| compound | case | theory | remark | reactive adsorption energy relative to the gas-phase molecule (negative = exothermic) [eV] |
|---|---|---|---|---|
| SiH3(NMe2) adsorbed on bare rutile TiO2(110) | coverage 0.87 per nm², reacted: its Si on 2 O, rearranged, and in the adsorbate 1 Si-H bond opened and 1 N-H bond formed | RPBE-D3//r²SCAN+rVV10 | not checked against measurements; electrons probably enter the slab's conduction band, so it's sensitive to the cell and method; depends on the slab's thickness; other products may be lower | -1.99 |
| SiH3Cl adsorbed on Ru(0001), with a quarter layer of O in hcp hollows (2×2) | coverage 0.99 per nm², reacted: split into SiHCl (on O and Ru) and 2 × H (on Ru), 2 Si-H bonds opened | RPBE | not checked against measurements; other products may be lower | -1.55 |
| N2O adsorbed on Si0.5Ge0.5(100)-(2×1), with one H on each dimer atom | coverage 0.82 per nm², reacted: split into N2 (unbound) and O (on Si), 1 N-O bond opened | r²SCAN+rVV10 | not checked against measurements; one random arrangement of the alloy; other products may be lower | -4.11 |
| (benzene)(1,3-cyclohexadiene)ruthenium adsorbed on bare RuO2(110) | coverage 0.85 per nm², reacted: 1 of its C on 1 O, rearranged, and in the adsorbate 1 C-H bond opened and 1 Ru-H bond formed | rev-vdW-DF2 | the same calculation in r2SCAN+rVV10 missed its lab check; other products may be lower | -1.60 |
| GeCl4/(2×2)-O/Ir(111) with a quarter monolayer of fcc-site O | coverage 0.98 per nm², reacted: split into GeCl (on Ir) and 3 × Cl (on Ir), 3 Ge-Cl bonds opened | rev-vdW-DF2 | not checked against measurements; other products may be lower | -2.28 |
| adsorbed Cl2 on a bare β-Ga2O3 (010) surface | coverage 0.73 per nm², reacted: split into Cl (on O) and Cl (on Ga), 1 Cl-Cl bond opened | rev-vdW-DF2//r²SCAN+rVV10 | not checked against measurements; the surface is metastable, as it has a lower form; other products may be lower | -1.61 |
| amorphous Al2O3 bearing 7.2 OH per nm², with adsorbed HF | coverage 0.90 per nm², reacted: split into F (on Al) and H (on O), 1 F-H bond opened | RPBE-D3//r²SCAN+rVV10 | not checked against measurements; one small patch, and a learned potential made the glass; the surface is metastable, as it has a lower form; other products may be lower | -0.88 |
| Ti(OMe)4 adsorbed on Si(100)-(2×1), with one OH and one H on each dimer, and every OH on the same side of the row | coverage 0.85 per nm², reacted: TiC4H13O5 (with OH from the surface, on Si) | r²SCAN+rVV10 | not checked against measurements; counts from the monomer, though the vapour can be largely dimers; other products may be lower | -1.12 |
| BCl3 adsorbate on the clean (111) surface of rhodium | coverage 1.01 per nm², reacted: split into BCl2 (on Rh) and Cl (on Rh), 1 B-Cl bond opened | vdW-DF2 | the same calculation in r2SCAN+rVV10 missed its lab check; other products may be lower | -1.21 |
| SiMe3(NMe2) adsorbed on fluorinated bixbyite In2O3(111), with 3.4 bridging F per nm² | coverage 0.56 per nm², reacted: split into SiC4H12N (on O) and CH3 (on O), 1 Si-C bond opened | rev-vdW-DF2//r²SCAN+rVV10 | not checked against measurements; electrons probably enter the slab's conduction band, so it's sensitive to the cell and method; other products may be lower | -1.05 |
| SiH3(NEt2) adsorbed on bare Mo(110) | coverage 0.89 per nm², reacted: split into SiC4H11N (on Mo) and 2 × H (on Mo), 1 Si-H and 1 C-H bonds opened | vdW-DF2 | the same calculation in r2SCAN+rVV10 missed its lab check; other products may be lower | -2.06 |
| GaMe3 adsorbed on bare Co(0001) | coverage 1.19 per nm², reacted: split into GaCH3 (on Co) and 2 × CH3 (on Co), 2 Ga-C bonds opened | vdW-DF2 | the same calculation in r2SCAN+rVV10 missed its lab check; other products may be lower | -0.97 |
| EtOH adsorbed on hydroxylated bixbyite Y2O3(111), with 3.1 bridging OH per nm² | coverage 0.52 per nm², reacted: split into C2H5O (on Y) and H (on O), 1 O-H bond opened | rev-vdW-DF2//r²SCAN+rVV10 | not checked against measurements; other products may be lower | -1.32 |
| GaEt3 adsorbed on fluorinated wurtzite ZnO(10-10), with 11.9 F per nm² | coverage 0.75 per nm², reacted: split into GaC4H10 (on F and O) and C2H5 (on Zn), 1 Ga-C bond opened | HSE06-D3//r²SCAN+rVV10 | not checked against measurements; the surface is metastable, as it has a lower form; other products may be lower | -1.70 |
| HCOOH/cubic TaN(100) adsorption system (bare surface, distorted) | coverage 0.65 per nm², reacted: split into CHO2 (on Ta) and H (on N), 1 O-H bond opened | vdW-DF2 | the same calculation in r2SCAN+rVV10 missed its lab check; the thin slab distorts; the surface is metastable, as it has a lower form; other products may be lower | -2.71 |
| XeF2 precursor or reactant on an unpassivated monoclinic ZrO2(-111) surface | coverage 0.75 per nm², reacted: split into Xe (on Zr) and 2 × F (on Zr), 2 Xe-F bonds opened | HSE06-D3//r²SCAN+rVV10 | not checked against measurements; other products may be lower | -2.95 |